{"compound": "gas-phase dissociation InH2(NHMe)⁺ → InH(NHMe)⁺ + H", "method": "ωB97M-V//ωB97X-D3(BJ)", "remark": "not checked against measurements", "dissociation energy D_0 [eV]": 1.78}